Calculated properties

| Compound | Symmetry | Case | Functional | Remark | Result | measured |
|---|---|---|---|---|---|---|
| CuRh3 | I4/mmm | neutral V_Cu, 32-atom cell | DFT-r2SCAN | - | density of states within about 0.4 eV of the Fermi energy 1.170 states/eV per atom | - |
| ZnTi5Sb2 | I4/mcm | (101) facet, 11.4 Å film | DFT (LDA) | - | density of states within about 0.2 eV of the Fermi energy 1.139 states/eV per atom | - |
| MoSTe | P-6m2 | neutral V_S, 54-atom cell | r²SCANh | doubtful: the moment doesn't fit the electron count, so bands are partly filled on this k-mesh | calculated maximum gap around the Fermi energy 0.502 eV; calculated HOMO-LUMO energy gap ΔEHL 0.000 eV; M_tot per cell 2.5 μ_B; largest atomic spin magnetic moment 0.912 μ_B | - |
| H6NC2OCl | P21/m | Si substituting for N, 1 in 4 | rVV10 | - | substitutional energy 3.29 eV | - |
| Al5GaP3As3 | Pm | neutral H_i, 24-atom cell, from the pure elements | DFT-HSE06 | doubtful: it includes the strain energy of another functional's geometry | formation energy 2.02 eV | - |
| Ga4Mg7 | P-6m2 | neutral Mg_i, 33-atom cell | DFT-PBEsol | - | density of states within about 0.4 eV of the Fermi energy 0.334 states/eV per atom | - |
| WTl2Cl4Br2 | C2/m | (001) facet, 11.4 Å film | DFT-PBEsol | - | workfunction 4.52 eV | - |
| BaSrCo4O6 | C2/m | - | DFT (LDA) | - | density of states within about 0.4 eV of the Fermi energy 0.933 states/eV per atom; spin polarization near the Fermi level -65.43 %; largest atomic spin magnetic moment 1.446 μ_B | - |
| Al6P2As3Sb | P3m1 | neutral V_Al (site 5 of 6), 48-atom cell, from the pure elements | AM05 | doubtful: it includes the strain energy of another functional's geometry | formation energy 3.03 eV | - |
| ordered Mg0.125Zn0.875O | Cm | - | r²SCAN+rVV10 | - | calculated maximum gap around the Fermi energy 1.433 eV; calculated HOMO-LUMO energy gap ΔEHL 1.433 eV | - |
| beta-strontium orthosilicate | P21/c | - | DFT-r2SCAN | - | E_form -3.30 eV per atom | formation enthalpy -2329 kJ/mol (monoclinic) |
| In2Pt3 | P63/mmc | Cd_In (site 2 of 3), 1 in 16 | DFT-HSE06 | doubtful | substitutional energy 0.87 eV | - |